Q: What does LAK give for Ge substituting for Al in a sheet of AlCl3 (25% Ge)?
A: The net μ_spin per cell is 1 μ_B and the maximum atom-resolved spin moment is 0.322 μ_B.